Computed values

We ran DFT-PBEsol on Ta2LiKO6 (#65) (remark: doubtful) and found that its harmonic mean of the directional hole effective masses is 1.530 m_0.

When WMoSSe3 (#156) (under uniaxial strain of +1.5% in the [0001] direction) is calculated with GFN1-xTB (tight binding) (remark: doubtful: it relaxed to a cell whose proportions differ from the given one's by over 8%), the harmonic mean of the directional hole effective masses is 0.812 m_0, the strain energy is 0.996 meV per atom and the uniaxial stress σ (positive in tension) is 1.083 GPa.

When InScY2N4 (#8) is calculated with PW91, the harmonic mean of the directional hole effective masses is 0.575 m_0.

We ran DFT-PBEsol on Cd5S4Se (#160) (+0.8% biaxial strain parallel to (10-10)) (remark: doubtful: the differences between the cells may be largely numerical noise or rounding) and found that its harmonic mean of the directional hole effective masses is 0.289 m_0.

When GeZrO3 (#38) is calculated with DFT-PBE, the harmonic mean of the directional hole effective masses is 0.861 m_0.

When ceria (ceric oxide) is calculated with MS2, the harmonic mean of the directional hole effective masses is 1.371 m_0.

We ran DFT (LDA) on SrCa3Zn2N4 (Amm2) (-0.75% biaxial strain in the (001) plane) (remark: doubtful) and found that its harmonic mean of the directional hole effective masses is 0.763 m_0.

We ran PBEsol+U on In2Cu3ScO6 (#12) (under uniaxial strain of +1% in the [010] direction) (remark: doubtful) and found that its harmonic mean of the directional hole effective masses is 2.646 m_0.

When Zn5MgO6 (#8) (+0.8% biaxial strain parallel to (001)) is calculated with DFT (LDA), the harmonic mean of the directional hole effective masses is 0.555 m_0, the strain energy is 0.828 meV per atom and the half-trace of the in-plane stress tensor (compression negative) is 1.389 GPa.

We ran DFT-PBE on w-boron nitride (#186) and found that its harmonic mean of the directional hole effective masses is 0.694 m_0.

We ran GLLB-SC on GaInZn2O5 (#194) (+3% biaxial strain parallel to (0001)) and found that its harmonic mean of the directional hole effective masses is 2.643 m_0.

When PbZnO2 (#99) is calculated with GLLB-SC (remark: doubtful), the harmonic mean of the directional hole effective masses is 0.839 m_0.

Measurements on SnS (orthorhombic, Pnma) find a hole mass of 0.95 m_e (density-of-states). We ran DFT (LDA) on stannous sulfide (SnS) (#64) and found that its harmonic mean of the directional hole effective masses is 0.126 m_0.

We ran DFT-PBEsol on InAlO3 (R32) (remark: doubtful) and found that its harmonic mean of the directional hole effective masses is 1.742 m_0.

We ran revPBE+D3(BJ) on BiAgSeTe (#160) and found that its harmonic mean of the directional hole effective masses is 0.256 m_0.

We ran DFT-PBE on SiGeO4 (P1) (remark: doubtful) and found that its harmonic mean of the directional hole effective masses is 5.552 m_0.

We ran DFT-PBE on Sn3SiC4 (P-43m) and found that its harmonic mean of the directional hole effective masses is 0.509 m_0.

When aluminium orthophosphate (AlPO4) (#82) is calculated with DFT (LDA), the harmonic mean of the directional hole effective masses is 4.164 m_0.

When hafnium(IV) chloride (HfCl4) (#13) is calculated with DFT (LDA) (remark: doubtful), the harmonic mean of the directional hole effective masses is 1.272 m_0.

We ran DFT (r2SCAN) on ZrSiC2 (Pm) and found that its harmonic mean of the directional hole effective masses is 0.559 m_0.

We ran DFT-PBEsol on Si5GeN8 (#9) (applied [001]–[010] shear of +6.75%) (remark: doubtful) and found that its harmonic mean of the directional hole effective masses is 1.373 m_0.

When RbLiSO4 (P63) is calculated with DFT (r2SCAN) (remark: doubtful), the harmonic mean of the directional hole effective masses is 3.674 m_0.

We ran DFT (LDA) on Ruddlesden-Popper ZrSr2O4 (under uniaxial strain of -0.8% in the [001] direction) and found that its harmonic mean of the directional hole effective masses is 1.458 m_0, its strain energy is 0.734 meV per atom and its uniaxial stress σ (positive in tension) is -1.828 GPa.

We ran DFT (r2SCAN) on Ge3Si5 (#38) (+2% equibiaxial strain in (100), other strain components zero) and found that its harmonic mean of the directional hole effective masses is 0.159 m_0.

We ran DFT-PBE on GeSi3O8 (#12) and found that its harmonic mean of the directional hole effective masses is 1.316 m_0.

When Ge2SnSiO8 (#6) (+1% equibiaxial strain in (001), other strain components zero) is calculated with DFT-PBEsol, the harmonic mean of the directional hole effective masses is 1.356 m_0, the strain energy is 3.152 meV per atom and the half-trace of the in-plane stress tensor (compression negative) is 5.513 GPa.

When RbBSe3 (#14) is calculated with DFT (r2SCAN), the harmonic mean of the directional hole effective masses is 1.200 m_0.

When AgLi2Cl3 (#12) is calculated with BLYP (remark: doubtful), the harmonic mean of the directional hole effective masses is 1.391 m_0.

We ran r²SCAN+rVV10 on Mo3WS6Se2 (#8) (at 2 GPa) and found that its harmonic mean of the directional hole effective masses is 0.701 m_0.

When GePtS2Se2 (#10) is calculated with DFT (LDA) (remark: doubtful: the gap is so narrow that the bands may be inverted), the harmonic mean of the directional hole effective masses is 0.155 m_0.

When Al4InP2As3 (#160) is calculated with DFT-PBEsol, the harmonic mean of the directional hole effective masses is 0.254 m_0.

When cesium sodium yttrium fluoride (Cs2NaYF6) (#225) is calculated with DFT (LDA) (remark: doubtful), the harmonic mean of the directional hole effective masses is 3.402 m_0.